When RbK4AuBi2 (R-3m) is calculated with DFT-HSE06, the computed direct band gap is 1.083 eV.
When In4Te2SeS (R3m) is calculated with HSE06+D3, the computed direct band gap is 0.973 eV.
When LiTaOsSn (F-43m) is calculated with DFT (LDA), the computed direct band gap is 1.583 eV.
We ran r2SCAN+SOC on Ca2Cu2PAs (P-6m2) (+1.6% uniaxial strain along [1-100]) (remark: doubtful: the gap is so narrow that the bands may be crossed or inverted) and found that its computed direct band gap is 0.995 eV.
We ran DFT-HSE06 on Ca2SiO4 (P21/m) and found that its computed direct band gap is 6.008 eV.
We ran DFT-PBEsol on LiIrS2 (P-3m1) and found that its computed direct band gap is 1.205 eV.
When Zn2SnTe2Se2 (P2) (under an applied pressure of 6 GPa) is calculated with B1WC, the computed direct band gap is 0.253 eV.
We ran evGW0@r2SCAN on SrBiS2Cl (C2/m) and found that its computed direct band gap is 3.413 eV.
We ran SCAN+rVV10 on LaBiO2Te (I4mm) and found that its computed direct band gap is 1.405 eV.
When zircon-type ZrSiO4 (biaxially strained by +4.5% in the (110) plane, cell otherwise fixed) is calculated with vdW-DF-C09, the computed direct band gap is 4.354 eV.
When Ba2ZrPtO6 (Fm-3m) is calculated with DFT (LDA), the computed direct band gap is 1.748 eV.
We ran PBE0-1/3 on W3Te5S (Cm) and found that its computed direct band gap is 2.503 eV.
We ran HISS on ZnAl4As4S (R3m) (biaxial ε_∥ = +1.6%, (0001) plane) and found that its computed direct band gap is 2.642 eV.
When Ag4LiI5 (R-3m) (on the lattice of Na4LiI5) is calculated with EV93, the computed direct band gap is 1.842 eV.
When CdZnSnSe4 (I-4) is calculated with DFT-r2SCAN, the computed direct band gap is 1.333 eV.
We ran r2SCAN+SOC on PbSn2ZnS4 (Cm) (+1.5% biaxial strain in the (100) plane) and found that its computed direct band gap is 1.392 eV.